Calculated properties

compound & system & theory & remark & result \\
\hline
bare Ta(110) substrate & ordered monolayer of the alkyne C6H10 (R-C≡CH → RCC* + ½ H2, R = butyl), 5.21 molecules/nm², 2 per cell & r2SCAN+rVV10 on rev-vdW-DF2 geometries & not checked against measurements & average reaction energy per adsorbate (uncoated surface and gas as reference, negative = favourable) -4.42 eV; Φ_bare 5.00 eV \\
bare Co(0001) substrate & ordered monolayer of the carboxylic acid C11H5F17O2 (R-COOH → RCOO* + ½ H2, R = 1H,1H,2H,2H-perfluorodecyl), 3.17 molecules/nm², 1 per cell & rev-vdW-DF2 & not checked against measurements & average reaction energy per adsorbate (uncoated surface and gas as reference, negative = favourable) -1.63 eV; area-normalized reaction energy with respect to the uncoated substrate and the vapor (negative values favorable) -5.2 eV/nm²; Φ_bare 5.23 eV \\
clean RuAl(110) & ordered monolayer of the thiol C11H24S (R-SH → RS* + ½ H2, R = undecyl), 3.99 molecules/nm², 1 per cell & BEEF-vdW on rev-vdW-DF2 geometries & not checked against measurements; r2SCAN+rVV10's magnetism here may be an artefact & average reaction energy per adsorbate (uncoated surface and gas as reference, negative = favourable) -2.47 eV; Φ_bare 4.91 eV \\
bare ZrN(100) & ordered monolayer of the phosphonic acid C4H11O3P (R-PO(OH)2 → RPO3H* + ½ H2, R = butyl), 3.18 molecules per nm², 1 per cell & optB88-vdW on rev-vdW-DF2 geometries & not checked against measurements & average reaction energy per adsorbate (uncoated surface and gas as reference, negative = favourable) -4.50 eV \\
bare Ag(111) substrate & ordered monolayer of the thiol C11H22S (R-SH → RS* + ½ H2, R = undec-10-enyl), 5.56 molecules/nm², 2 per cell & optB88-vdW on rev-vdW-DF2 geometries & not checked against measurements; without the metal adatoms that real thiolates bind & average reaction energy per adsorbate (uncoated surface and gas as reference, negative = favourable) -1.80 eV \\
bare Al(111) substrate & ordered monolayer of the carboxylic acid C9H18O2 (R-COOH → RCOO* + ½ H2, R = octyl), 3.63 molecules/nm², 1 per cell & optB88-vdW on rev-vdW-DF2 geometries & not checked against measurements; a thicker slab binds a little more weakly & average reaction energy per adsorbate (uncoated surface and gas as reference, negative = favourable) -2.77 eV \\
bare NiAl(110) & ordered monolayer of the carboxylic acid C11H5F17O2 (R-COOH → RCOO* + ½ H2, R = 1H,1H,2H,2H-perfluorodecyl), 3.46 molecules per nm², 2 per cell & optB88-vdW on rev-vdW-DF2 geometries & not checked against measurements & average reaction energy per adsorbate (uncoated surface and gas as reference, negative = favourable) -2.80 eV \\
rutile TiO2, clean (110) surface & ordered monolayer of the sulfonic acid C6H6O3S (R-SO3H → RSO3* + H*, R = phenyl, H* on a surface anion), 2.61 molecules/nm², 1 per cell & r2SCAN+rVV10 on rev-vdW-DF2 geometries & not checked against measurements; sensitive to the slab's thickness & average reaction energy per adsorbate (uncoated surface and gas as reference, negative = favourable) -2.75 eV \\
bare Ir(111) substrate & ordered monolayer of the phosphonic acid C11H25O4P (R-PO(OH)2 → RPO3H* + ½ H2, R = 11-hydroxyundecyl), 4.49 molecules/nm², 2 per cell & optB88-vdW on rev-vdW-DF2 geometries & not checked against measurements; a thicker slab probably binds a little more strongly & average reaction energy per adsorbate (uncoated surface and gas as reference, negative = favourable) -2.64 eV \\
clean GaN(10-10) & ordered monolayer of the carboxylic acid C13H23F3O2 (R-COOH → RCOO* + H*, R = 12,12,12-trifluorododecyl, H* on a surface anion), 4.06 molecules/nm², 2 per cell & rev-vdW-DF2 & not checked against measurements & average reaction energy per adsorbate (uncoated surface and gas as reference, negative = favourable) -4.02 eV; area-normalized reaction energy with respect to the uncoated substrate and the vapor (negative values favorable) -16.3 eV/nm² \\
hydroxylated wurtzite ZnO(0001), with 5.6 bridging OH per nm² & ordered monolayer of the silanetriol C10H7F17O3Si (O-H* + R-Si(OH)3 → O-Si(OH)2R* + H2O, R = 1H,1H,2H,2H-perfluorodecyl), 3.7 molecules/nm², 2 per cell & r2SCAN+rVV10 on rev-vdW-DF2 geometries & not checked against measurements; the polar slab has an unscreened field; the silanes aren't cross-linked; protons moved, so the layer isn't quite the equation's product; includes a rearrangement of the surface & average reaction energy per adsorbate (uncoated surface and gas as reference, negative = favourable) -2.26 eV \\
bare tetragonal SrTiO3(001), TiO2-ended & ordered monolayer of the sulfonic acid C12H26O3S (R-SO3H → RSO3* + H*, R = dodecyl, H* on a surface anion), 2.2 molecules per nm², 2 per cell & r2SCAN+rVV10 on rev-vdW-DF2 geometries & not checked against measurements & average reaction energy per adsorbate (uncoated surface and gas as reference, negative = favourable) -3.80 eV \\
bare Nb(110) & ordered monolayer of the phosphonic acid C4H11O3P (R-PO(OH)2 → RPO3H* + ½ H2, R = butyl), 4.34 molecules per nm², 1 per cell & rev-vdW-DF2 & not checked against measurements & average reaction energy per adsorbate (uncoated surface and gas as reference, negative = favourable) -3.34 eV; area-normalized reaction energy with respect to the uncoated substrate and the vapor (negative values favorable) -14.5 eV/nm²; Φ_bare 4.68 eV \\
bare WC(0001), ending in W & ordered monolayer of the thiol C18H38S (R-SH → RS* + ½ H2, R = octadecyl), 4.55 molecules per nm², 1 per cell & BEEF-vdW on rev-vdW-DF2 geometries & not checked against measurements & average reaction energy per adsorbate (uncoated surface and gas as reference, negative = favourable) -3.11 eV; Φ_bare 5.09 eV \\
clean MgO(100) & ordered monolayer of the amine C8H19N (R-NH2 → RNH2*, R = octyl), 3.79 molecules/nm², 1 per cell & rev-vdW-DF2 & not checked against measurements & average reaction energy per adsorbate (uncoated surface and gas as reference, negative = favourable) -1.19 eV; area-normalized reaction energy with respect to the uncoated substrate and the vapor (negative values favorable) -4.5 eV/nm² \\
clean TiN(100) & ordered monolayer of the alkyne C8H6 (R-C≡CH → RCC* + ½ H2, R = phenyl), 3.2 molecules/nm², 2 per cell & rev-vdW-DF2 & not checked against measurements & average reaction energy per adsorbate (uncoated surface and gas as reference, negative = favourable) -0.67 eV; area-normalized reaction energy with respect to the uncoated substrate and the vapor (negative values favorable) -2.2 eV/nm²; Φ_bare 3.18 eV \\
unmodified WO3(001) in the monoclinic phase & ordered monolayer of the phosphonic acid C7H9O3P (R-PO(OH)2 → RPO3H* + H*, R = benzyl, H* on a surface anion), 3.69 molecules/nm², 2 per cell & BEEF-vdW on rev-vdW-DF2 geometries & not checked against measurements; protons moved, so the layer isn't quite the equation's product & average reaction energy per adsorbate (uncoated surface and gas as reference, negative = favourable) -1.72 eV \\
bare Ru(0001) substrate & ordered monolayer of the alcohol C10H5F17O (R-OH → RO* + ½ H2, R = 1H,1H,2H,2H-perfluorodecyl), 2.65 molecules/nm², 1 per cell & BEEF-vdW on rev-vdW-DF2 geometries & not checked against measurements & average reaction energy per adsorbate (uncoated surface and gas as reference, negative = favourable) -1.35 eV; Φ_bare 5.24 eV \\
clean TiC(100) & ordered monolayer of the carboxylic acid C13H26O2 (R-COOH → RCOO* + ½ H2, R = dodecyl), 3.57 molecules/nm², 1 per cell & r2SCAN+rVV10 on rev-vdW-DF2 geometries & not checked against measurements & average reaction energy per adsorbate (uncoated surface and gas as reference, negative = favourable) -2.02 eV; Φ_bare 4.56 eV \\
bare α-Al2O3(1-102) slab & ordered monolayer of the amine C6H7N (R-NH2 → RNH2*, R = phenyl), 4.11 molecules/nm², 2 per cell & rev-vdW-DF2 & not checked against measurements & average reaction energy per adsorbate (uncoated surface and gas as reference, negative = favourable) -1.84 eV; area-normalized reaction energy with respect to the uncoated substrate and the vapor (negative values favorable) -7.5 eV/nm² \\
clean AlN(10-10) & ordered monolayer of the phosphonic acid C11H25O3P (R-PO(OH)2 → RPO3H* + H*, R = undecyl, H* on a surface anion), 4.32 molecules/nm², 2 per cell & optB88-vdW on rev-vdW-DF2 geometries & not checked against measurements; protons moved, so the layer isn't quite the equation's product; the molecules pull a cation off the surface, and may etch it & average reaction energy per adsorbate (uncoated surface and gas as reference, negative = favourable) -7.00 eV \\
bare Ni(111) substrate & ordered monolayer of the thiol C18H38S (R-SH → RS* + ½ H2, R = octadecyl), 4.81 molecules/nm², 1 per cell & BEEF-vdW on rev-vdW-DF2 geometries & not checked against measurements & average reaction energy per adsorbate (uncoated surface and gas as reference, negative = favourable) -2.23 eV; Φ_bare 5.28 eV \\
bare hexagonal La2O3(0001) & ordered monolayer of the sulfonic acid C12H26O3S (R-SO3H → RSO3* + H*, R = dodecyl, H* on a surface anion), 3.74 molecules per nm², 2 per cell & r2SCAN+rVV10 on rev-vdW-DF2 geometries & not checked against measurements; includes a rearrangement of the surface & average reaction energy per adsorbate (uncoated surface and gas as reference, negative = favourable) -3.98 eV \\
bare W(110) substrate & ordered monolayer of the carboxylic acid C12H24O3 (R-COOH → RCOO* + ½ H2, R = 11-hydroxyundecyl), 4.72 molecules/nm², 1 per cell & rev-vdW-DF2 & not checked against measurements; a carboxylate has bent over, and binds through its carbon too & average reaction energy per adsorbate (uncoated surface and gas as reference, negative = favourable) -3.16 eV; area-normalized reaction energy with respect to the uncoated substrate and the vapor (negative values favorable) -14.9 eV/nm² \\
rutile SnO2, clean (110) surface & ordered monolayer of the amine C8H19N (R-NH2 → RNH2*, R = octyl), 4.66 molecules/nm², 2 per cell & optB88-vdW on rev-vdW-DF2 geometries & not checked against measurements; sensitive to the slab's thickness; not every molecule is bonded to the surface & average reaction energy per adsorbate (uncoated surface and gas as reference, negative = favourable) -2.19 eV \\
clean Ta-terminated θ-TaN(0001) & ordered monolayer of the phosphonic acid C12H27O3P (R-PO(OH)2 → RPO3H* + ½ H2, R = dodecyl), 4.48 molecules/nm², 1 per cell & r2SCAN+rVV10 on rev-vdW-DF2 geometries & not checked against measurements; the uncoated surface has a lower, rebuilt form & average reaction energy per adsorbate (uncoated surface and gas as reference, negative = favourable) -4.27 eV \\
bare Re(0001) substrate & ordered monolayer of the amine C18H39N (R-NH2 → RNH2*, R = octadecyl), 3.81 molecules/nm², 1 per cell & r2SCAN+rVV10 on rev-vdW-DF2 geometries & not checked against measurements & average reaction energy per adsorbate (uncoated surface and gas as reference, negative = favourable) -2.69 eV; Φ_bare 5.18 eV \\
bare Rh(111) substrate & ordered monolayer of the amine C12H27N (R-NH2 → RNH2*, R = dodecyl), 4.6 molecules/nm², 2 per cell & r2SCAN+rVV10 on rev-vdW-DF2 geometries & not checked against measurements & average reaction energy per adsorbate (uncoated surface and gas as reference, negative = favourable) -2.08 eV; Φ_bare 5.25 eV \\
clean RuO2(110) & ordered monolayer of the thiol C6H6S (R-SH → RS* + H*, R = phenyl, H* on a surface anion), 3.4 molecules/nm², 2 per cell & BEEF-vdW on rev-vdW-DF2 geometries & not checked against measurements; r2SCAN+rVV10's magnetism here may be an artefact; without spin, though the layer may be magnetic & average reaction energy per adsorbate (uncoated surface and gas as reference, negative = favourable) -1.72 eV \\